First-principles data

DFT-PBEsol gives Cu2RuNi2Ir (C2/m) a density of 12.48 g/cm³, a mean distance to the nearest neighbour of 2.524 Å, a lattice constant a of 8.851 Å, a lattice constant b of 5.134 Å, a lattice constant c of 6.298 Å and a β of the conventional cell of 91.04 °.

DFT (r2SCAN) gives NbW2Pt2Si6 (Cm) a density of 10.62 g/cm³, a mean distance to the nearest neighbour of 2.505 Å, a lattice constant a of 8.824 Å, a lattice constant b of 3.323 Å, a lattice constant c of 11.20 Å and a β of the conventional cell of 104.0 °.

DFT (r2SCAN) predicts that RhLa2CaS4O2 (P-1) has a density of 4.885 g/cm³, a mean distance to the nearest neighbour of 2.285 Å, a lattice constant a of 5.907 Å, a lattice constant b of 6.438 Å, a lattice constant c of 6.618 Å and a mean distance from O to its nearest neighbour of 2.091 Å.

DFT-PBEsol predicts that AlLaO3 (Imma) has a density of 6.580 g/cm³, a mean distance to the nearest neighbour of 2.010 Å, a lattice constant a of 5.340 Å, a lattice constant b of 7.540 Å, a lattice constant c of 5.363 Å and a mean distance from Al to its 6 nearest neighbours of 1.900 Å. As measured, AlLaO3 (pseudocubic perovskite, R-3c) has a density of 6.51 g/cm³ (single crystal, 298 K).

r2SCAN+D3(BJ) predicts that Hf4Ni4Bi3Sb (Fmm2) has a density of 10.98 g/cm³, a mean distance to the nearest neighbour of 2.585 Å, a lattice constant a of 6.443 Å, a lattice constant b of 7.995 Å, a lattice constant c of 19.93 Å and a mean distance from Bi to its nearest neighbour of 2.711 Å.

rev-vdW-DF2 predicts that Sn2SiGeO6 (C2/m) has a density of 5.989 g/cm³, a mean distance to the nearest neighbour of 1.948 Å, a lattice constant a of 11.47 Å, a lattice constant b of 2.857 Å, a lattice constant c of 7.345 Å and a β of the conventional cell of 90.86 °.

DFT (r2SCAN) gives W3S7O2 (Cmmm) a density of 4.533 g/cm³, a mean distance to the nearest neighbour of 2.197 Å, a lattice constant a of 9.071 Å, a lattice constant b of 15.83 Å, a lattice constant c of 4.122 Å and a mean distance from O to its 2 nearest neighbours of 2.061 Å.

DFT (r2SCAN) gives InAl3PAsSb2 (Amm2) a density of 4.246 g/cm³, a mean distance to the nearest neighbour of 2.533 Å, a lattice constant a of 4.233 Å, a lattice constant b of 8.420 Å, a lattice constant c of 11.96 Å and a mean distance from Al to its 4 nearest neighbours of 2.563 Å.

DFT (r2SCAN) predicts that GaAlPtSrSi (C2) has a density of 6.884 g/cm³, a mean distance to the nearest neighbour of 2.621 Å, a mean distance from Al to its 8 nearest neighbours of 2.806 Å and a mean distance from Ga to its 8 nearest neighbours of 2.806 Å.

DFT (r2SCAN) gives NiRh7Pd2 (C2) a density of 12.00 g/cm³, a mean distance to the nearest neighbour of 2.633 Å, a lattice constant a of 4.650 Å, a lattice constant b of 13.47 Å, a lattice constant c of 4.649 Å and a β of the conventional cell of 109.4 °.

DFT (r2SCAN) predicts that Al3Ti2Zr3 (C2) has a density of 4.986 g/cm³, a mean distance to the nearest neighbour of 2.916 Å, a lattice constant a of 6.104 Å, a lattice constant b of 12.23 Å, a lattice constant c of 5.041 Å and a β of the conventional cell of 127.2 °.

DFT (r2SCAN) predicts that Ti6Si3N2 (C2/m) has a density of 4.369 g/cm³, a mean distance to the nearest neighbour of 2.173 Å, a lattice constant a of 5.167 Å, a lattice constant b of 9.377 Å, a lattice constant c of 6.483 Å and a β of the conventional cell of 104.8 °.

DFT-PBEsol predicts that Co2Pd4NiPt (Pm) has a density of 12.49 g/cm³, a mean distance to the nearest neighbour of 2.549 Å, a mean distance from Ni to its 12 nearest neighbours of 2.625 Å and a mean distance from Pt to its 12 nearest neighbours of 2.652 Å.

DFT (r2SCAN) predicts that Rb4TeSSe4 (Cm) has a density of 3.866 g/cm³, a mean distance to the nearest neighbour of 2.811 Å, a lattice constant a of 11.06 Å, a lattice constant b of 7.901 Å, a lattice constant c of 8.039 Å and a β of the conventional cell of 91.34 °.

DFT (r2SCAN) gives V3Ta3Si2 (R32) a density of 10.58 g/cm³, a mean distance to the nearest neighbour of 2.521 Å, a lattice constant a of 6.935 Å, a lattice constant c of 8.498 Å, a mean distance from V to its 14 nearest neighbours of 2.848 Å and a mean distance from Ta to its 14 nearest neighbours of 2.852 Å.

DFT (r2SCAN) gives Rb2TlFeO4 (I-4) (remark: not the ground state) a density of 5.543 g/cm³, a mean distance to the nearest neighbour of 2.161 Å, a lattice constant a of 6.141 Å, a lattice constant c of 7.867 Å and a mean distance from Rb to its 4 nearest neighbours of 2.868 Å.

DFT (r2SCAN) gives Ga10RhIr3Ba2 (Cm) a density of 8.431 g/cm³, a mean distance to the nearest neighbour of 2.569 Å, a lattice constant a of 11.58 Å, a lattice constant b of 7.145 Å, a lattice constant c of 8.441 Å and a β of the conventional cell of 111.4 °.

hybrid DFT (HSE06) gives SnGaAlMgAs4 (I-4) a density of 4.476 g/cm³, a mean distance to the nearest neighbour of 2.504 Å, a lattice constant a of 5.842 Å, a lattice constant c of 11.73 Å, a mean distance from Ga to its 4 nearest neighbours of 2.482 Å and a mean distance from Al to its 4 nearest neighbours of 2.475 Å.

DFT-PBEsol predicts that CmCdO2 (P4/mmm) has a density of 11.06 g/cm³, a mean distance to the nearest neighbour of 2.432 Å, a mean distance from Cm to its 6 nearest neighbours of 2.449 Å and a mean distance from Cd to its 6 nearest neighbours of 2.449 Å.

DFT (r2SCAN) gives Tl6Sr3AsP5 (Cm) a density of 6.722 g/cm³, a mean distance to the nearest neighbour of 2.791 Å, a lattice constant a of 7.371 Å, a lattice constant b of 12.77 Å, a lattice constant c of 9.352 Å and a β of the conventional cell of 105.2 °.

DFT-PBEsol predicts that Ca2SiTe2Se2 (Cmmm) has a density of 4.128 g/cm³, a mean distance to the nearest neighbour of 2.714 Å, a lattice constant a of 9.559 Å, a lattice constant b of 11.26 Å, a lattice constant c of 3.896 Å and a mean distance from Se to its nearest neighbour of 2.592 Å.

DFT (r2SCAN) predicts that ZnNi2Ta (P4/mmm) has a density of 11.79 g/cm³, a mean distance to the nearest neighbour of 2.536 Å and a mean distance from Ta to its 12 nearest neighbours of 2.699 Å.

DFT (r2SCAN) predicts that Bi2GaZr3Hf3 (P-62m) has a density of 10.71 g/cm³, a mean distance to the nearest neighbour of 2.860 Å, a lattice constant a of 7.631 Å, a lattice constant c of 3.989 Å, a mean distance from Hf to its 11 nearest neighbours of 3.110 Å and a mean distance from Zr to its 11 nearest neighbours of 3.219 Å.

DFT (r2SCAN) predicts that Y2Pt2Ga (P4/mbm) has a density of 10.03 g/cm³, a mean distance to the nearest neighbour of 2.821 Å, a lattice constant a of 7.512 Å, a lattice constant c of 3.741 Å and a mean distance from Ga to its 14 nearest neighbours of 3.288 Å.

hybrid DFT (HSE06) gives InAl4AsSbP3 (Cm) a density of 3.623 g/cm³, a mean distance to the nearest neighbour of 2.427 Å, a lattice constant a of 21.05 Å, a lattice constant b of 4.042 Å, a lattice constant c of 5.732 Å and a β of the conventional cell of 105.6 °.

DFT (r2SCAN) predicts that GaInAl2N4 (I-4) has a density of 5.182 g/cm³, a mean distance to the nearest neighbour of 1.932 Å, a lattice constant a of 4.569 Å, a lattice constant c of 9.041 Å, a mean distance from In to its 4 nearest neighbours of 2.137 Å and a mean distance from Al to its 4 nearest neighbours of 1.896 Å.

DFT (r2SCAN) predicts that CrHfAs (P-62m) has a density of 11.01 g/cm³, a mean distance to the nearest neighbour of 2.556 Å, a lattice constant a of 6.799 Å, a lattice constant c of 3.453 Å and a mean distance from As to its 6 nearest neighbours of 2.573 Å.

HSE06+D3 predicts that ZnSnS3 (R-3) has a density of 4.308 g/cm³, a mean distance to the nearest neighbour of 2.331 Å, a lattice constant a of 6.356 Å, a lattice constant c of 18.53 Å and a mean distance from Sn to its 6 nearest neighbours of 2.547 Å.

DFT (r2SCAN) gives ordered Ag8Si0.5Ge0.5 (C2/m) a density of 9.835 g/cm³, a mean distance to the nearest neighbour of 2.857 Å, a lattice constant a of 9.579 Å, a lattice constant b of 8.631 Å, a lattice constant c of 8.281 Å and a β of the conventional cell of 115.7 °.

DFT (r2SCAN) gives Ag6PtGa (P4/mmm) a density of 11.28 g/cm³, a mean distance to the nearest neighbour of 2.858 Å, a mean distance from Pt to its 12 nearest neighbours of 2.874 Å and a mean distance from Ga to its 12 nearest neighbours of 2.874 Å.

DFT (r2SCAN) gives AlGa3SbAs3 (Amm2) a density of 4.963 g/cm³, a mean distance to the nearest neighbour of 2.482 Å, a lattice constant a of 4.103 Å, a lattice constant b of 8.201 Å, a lattice constant c of 11.59 Å and a mean distance from Sb to its 4 nearest neighbours of 2.591 Å.

DFT (r2SCAN) predicts that RuFe3Ca2Si2P2 (C2) has a density of 5.151 g/cm³, a mean distance to the nearest neighbour of 2.381 Å, a lattice constant a of 5.568 Å, a lattice constant b of 9.709 Å, a lattice constant c of 5.568 Å and a β of the conventional cell of 90.33 °.